First-principles data

At the r2SCAN-D4//ωB97X-D3(BJ) level, gaseous Ta(NEtMe) (name: (ethylmethylamido)tantalum) shows an electronic energy of the S = 2 state relative to the S = 1 state of 0.16 eV.

According to B2GP-PLYP-D3(BJ)//ωB97X-D3(BJ), gaseous RhCl(OH)⁺ (triplet, cation of: chloro(hydroxo)rhodium) has an electronic energy of the S = 2 state relative to the S = 1 state of 0.27 eV.

According to PBE0-D3(BJ)//ωB97X-D3(BJ), gaseous Co(O2CH)2⁺ (triplet, cation of: bis(formato)cobalt) has an electronic energy of the S = 2 state relative to the S = 1 state of 0.46 eV.

According to r2SCAN-D4//ωB97X-D3(BJ), gaseous NbFCl⁻ (triplet, anion of: chlorofluoroniobium) (remark: a ground state's spin is unsure) has an electronic energy of the S = 2 state relative to the S = 1 state of -0.17 eV.

According to ωB97M-V//ωB97X-D3(BJ), gaseous RhFCl⁺ (triplet, cation of: chlorofluororhodium) (remark: a ground state's spin is unsure) has an electronic energy of the S = 2 state relative to the S = 1 state of 0.21 eV.